We ran phonons alone in PBEsol, at 300 K on AlYSi (No. 63) and found that its electron mean free path λ (300 K) is 12.5 nm. When Ni2CaP2 (No. 139) is calculated with phonons alone in PBEsol, at 300 K, the electron mean free path λ (300 K) is 10.9 nm. When Hg3ZrTe2Br6 (P21/c) is calculated with r2SCAN+rVV10, the enthalpy of formation is -0.92 eV atom⁻¹. When KB3N3F (No. 174) is calculated with r2SCAN meta-GGA, the mass per unit volume is 2.11 g/cm3 and the atomization energy per atom is 6.03 eV atom⁻¹. We ran r2SCAN+rVV10 on ZnAg2TeI2 (No. 31) and found that its electron density-of-states effective mass is 0.16 mₑ, its effective electron mass m_n* in the direction of lowest mass is 0.17 mₑ, its electron effective mass in the heaviest direction is 0.17 mₑ, its energy separation to the next conduction band at the CBM is 1.14 eV, its hole density-of-states effective mass is 1.16 mₑ and its lowest hole effective mass in any crystal direction is 0.41 mₑ. When RuFeSr2O4 (No. 139) is calculated with r2SCAN meta-GGA, the electron density-of-states effective mass is 0.966 mₑ, the effective electron mass m_n* in the direction of lowest mass is 0.22 mₑ, the electron effective mass in the heaviest direction is 1.149 mₑ, the energy separation to the next conduction band at the CBM is 0.29 eV, the hole density-of-states effective mass is 4.728 mₑ and the lowest hole effective mass in any crystal direction is 0.19 mₑ. We ran r2SCAN+rVV10 on TiZnCu2S4 (No. 82) (remark: without LO-TO splitting) and found that its highest phonon wavenumber at q = 0 (without LO–TO splitting) is 413 cm^-1. When HgBaOTe (No. 36) is calculated with vdW-DF-cx, the volume per atom is 28.0 Å^3/atom. When Pb7GeS8 (No. 198) is calculated with r2SCAN+rVV10, the net magnetization is 0.00 μ_B/atom. When B2 MgLa is calculated with DFT (PBEsol), the PBEsol temperature derivative of pressure at constant volume and 300 K is 1.40 MPa/K and the adiabatic compression heating coefficient at 300 K calculated with PBEsol is 8.6 K/GPa. We ran r2SCAN meta-GGA on CaBe2Sb2 (P-3m1) and found that its net magnetization is 0.00 μ_B/atom. We ran r2SCAN+rVV10 on AuKS2 (No. 12) and found that its net magnetization is 0.00 μ_B/atom.